harmonic transition-state theory on optB88-vdW//rev-vdW-DF2 gives the dissociation step *CH3CH2C(C)(O)CHCC → *CH3CH2C(C)O + *CHCC on the (10-15) facet of Ru (remark: the same calculation in rev-vdW-DF2 missed its lab check on barriers) a log10 k_fwd (s⁻¹) at 200 °C of 5.0, a log10 k_fwd (s⁻¹) at 300 °C of 6.5, a log10 k_fwd (s⁻¹) at 400 °C of 7.6 and a log10 of the site-normalized backward rate constant in s⁻¹ at unit coverages, 300 °C of 0.7.

harmonic transition-state theory on RPBE//rev-vdW-DF2 predicts that the reaction Mo(C6H6)2* → Mo(cyclo[CCHCHCHCHCH])(C6H6)* + H* on Mo(110) precovered with 11.4 H per nm² (1.75 nm² cell) (remark: the barrier may be too high, as the path starts above the reactants' lowest state; may be too fast, as any rise to the separated fragments isn't counted; the reactant is unbound in this method, so this means little) has a log10 k_fwd (s⁻¹) at 200 °C of 8.0, a log10 k_fwd (s⁻¹) at 300 °C of 8.8 and a log10 k_fwd (s⁻¹) at 400 °C of 9.4.